DFT results

r²SCAN+rVV10 gives C₂H₆NI₂ (space group P1̄) a nearest-neighbour bond length d(H–N) of 1.03 angstrom, a nearest-neighbour bond length d(C–H) of 1.09 angstrom, a nearest-neighbour bond length d(H–I) of 2.61 angstrom and a nearest-neighbour spacing d(I–I) of 2.82 angstrom. r2SCAN meta-GGA gives Sn₄Ni₃U₃ (space group I4̄3d) a nearest-neighbour bond length d(Ni–Sn) of 2.62 angstrom and a nearest-neighbour bond length d(U–Ni) of 2.89 angstrom. r2SCAN meta-GGA gives Mo₄WV₃ (space group P4/mmm) a nearest-neighbour bond length d(V–Mo) of 2.66 angstrom and a nearest-neighbour bond length d(W–Mo) of 2.68 angstrom. r²SCAN+rVV10 gives Tc₂OsO₈ (space group P3̄m1) a nearest-neighbour bond length d(Tc–O) of 1.70 angstrom and a nearest-neighbour bond length d(Os–O) of 1.95 angstrom. r2SCAN meta-GGA predicts that Fe₆La₁₂Sb (space group Im3̄) has a nearest-neighbour spacing d(Fe–Fe) of 2.20 angstrom, a nearest-neighbour bond length d(La–Fe) of 2.89 angstrom and a nearest-neighbour bond length d(La–Sb) of 3.71 angstrom. r²SCAN+rVV10 gives Sm3TiSb5 (space group P63/mcm) a nearest-neighbour bond length d(Ti–Sb) of 2.84 angstrom, a nearest-neighbour spacing d(Sb–Sb) of 3.08 angstrom and a nearest-neighbour bond length d(Sm–Sb) of 3.14 angstrom. r²SCAN+rVV10 predicts that Pu₃CeBr₈ (space group C2/m) has a nearest-neighbour bond length d(Pu–Br) of 2.96 angstrom and a nearest-neighbour bond length d(Ce–Br) of 3.00 angstrom. r²SCAN+rVV10 predicts that C₁₉H₁₅BiO₄S (space group P1̄) has a nearest-neighbour bond length d(H–C) of 1.08 angstrom, a nearest-neighbour bond length d(C–O) of 1.33 angstrom, a nearest-neighbour spacing d(C–C) of 1.39 angstrom, a nearest-neighbour bond length d(O–S) of 1.44 angstrom and a nearest-neighbour bond length d(Bi–O) of 2.20 angstrom. r2SCAN meta-GGA predicts that Zn₃NiSc₁₀ (space group P6₃/mmc) has a nearest-neighbour bond length d(Sc–Ni) of 2.52 angstrom and a nearest-neighbour bond length d(Sc–Zn) of 2.79 angstrom. r²SCAN+rVV10 gives CdBiSe₂Cl (space group C2/m) a nearest-neighbour bond length d(Cd–Se) of 2.69 angstrom, a nearest-neighbour bond length d(Cd–Cl) of 2.73 angstrom and a nearest-neighbour bond length d(Bi–Se) of 2.74 angstrom. r2SCAN meta-GGA predicts that Os₂BiO₆ (space group C2/c) has a nearest-neighbour bond length d(Os–O) of 1.93 angstrom and a nearest-neighbour bond length d(Bi–O) of 2.15 angstrom. r2SCAN meta-GGA predicts that ZnIr₂Mg₃Y₃ (space group P6̄2m) has a nearest-neighbour bond length d(Mg–Zn) of 2.73 angstrom, a nearest-neighbour bond length d(Mg–Ir) of 2.81 angstrom and a nearest-neighbour bond length d(Y–Ir) of 2.99 angstrom. r²SCAN+rVV10 gives Cs₅AuO₅C (space group Pmm2) a nearest-neighbour bond length d(C–O) of 1.30 angstrom, a nearest-neighbour bond length d(Au–O) of 2.00 angstrom and a nearest-neighbour bond length d(Cs–O) of 2.86 angstrom. r²SCAN+rVV10 predicts that ThBaK₂Te₄ (space group P2/m) has a nearest-neighbour bond length d(Th–Te) of 3.11 angstrom, a nearest-neighbour bond length d(Ba–Te) of 3.42 angstrom and a nearest-neighbour bond length d(K–Te) of 3.43 angstrom. r²SCAN+rVV10 gives C₁₃H₁₆N₄PtS₄ (space group P1̄) a nearest-neighbour bond length d(H–C) of 1.09 angstrom, a nearest-neighbour bond length d(N–C) of 1.16 angstrom, a nearest-neighbour spacing d(C–C) of 1.38 angstrom, a nearest-neighbour bond length d(C–S) of 1.69 angstrom and a nearest-neighbour bond length d(Pt–S) of 2.28 angstrom. r2SCAN meta-GGA gives SnY₃S₂ (space group Immm) a nearest-neighbour bond length d(Y–S) of 2.82 angstrom and a nearest-neighbour bond length d(Y–Sn) of 2.91 angstrom. r2SCAN meta-GGA predicts that TaTiP (space group Pnma) has a nearest-neighbour bond length d(Ta–P) of 2.49 angstrom and a nearest-neighbour bond length d(Ti–P) of 2.58 angstrom. r²SCAN+U gives Li4CeCu3F12 (space group Im-3) a nearest-neighbour bond length d(Cu–F) of 1.97 angstrom, a nearest-neighbour bond length d(Li–F) of 1.97 angstrom and a nearest-neighbour bond length d(Ce–F) of 2.56 angstrom. r²SCAN+U gives CaBiNiO(PO4)2 (space group Pnma) a nearest-neighbour bond length d(P–O) of 1.52 angstrom, a nearest-neighbour bond length d(Ni–O) of 2.05 angstrom, a nearest-neighbour bond length d(Bi–O) of 2.06 angstrom and a nearest-neighbour bond length d(Ca–O) of 2.38 angstrom. r2SCAN meta-GGA predicts that SnZnAg₂Ba (space group Imm2) has a nearest-neighbour bond length d(Ag–Zn) of 2.64 angstrom, a nearest-neighbour bond length d(Zn–Sn) of 2.74 angstrom and a nearest-neighbour bond length d(Ba–Ag) of 3.54 angstrom. r2SCAN meta-GGA predicts that ScZr3Nb (space group P-1) has a nearest-neighbour spacing d(Nb–Nb) of 2.65 angstrom, a nearest-neighbour bond length d(Zr–Nb) of 2.88 angstrom, a nearest-neighbour bond length d(Sc–Nb) of 3.01 angstrom and a nearest-neighbour spacing d(Zr–Zr) of 3.04 angstrom. r2SCAN meta-GGA predicts that NbNaK₂O₄ (space group I4̄) has a nearest-neighbour bond length d(Nb–O) of 1.86 angstrom, a nearest-neighbour bond length d(Na–O) of 2.27 angstrom and a nearest-neighbour bond length d(K–O) of 2.59 angstrom. r2SCAN meta-GGA gives AgRhLa (space group Pmma) a nearest-neighbour spacing d(Rh–Rh) of 2.65 angstrom, a nearest-neighbour spacing d(Ag–Ag) of 2.70 angstrom and a nearest-neighbour bond length d(La–Rh) of 3.00 angstrom. r²SCAN+rVV10 predicts that UAuKTe₃ (space group Cmcm) has a nearest-neighbour bond length d(Au–Te) of 2.73 angstrom, a nearest-neighbour bond length d(U–Te) of 3.07 angstrom and a nearest-neighbour bond length d(K–Te) of 3.54 angstrom.